First-principles data

| crystal | symmetry | case | method | computed smallest direct gap [eV] |
|---|---|---|---|---|
| gold(I) iodide (AuI) | P42/ncm, #138 | (001) in-plane biaxial strain of +4.5%, no out-of-plane cell relaxation | PBEsol+D3(BJ) | 1.860 |